DFT results

We ran BEEF-vdW on Zr2CN (P6_3/mmc) (at the lattice parameters of Nb2CN) and found that its calculated band gap is 0.00 eV.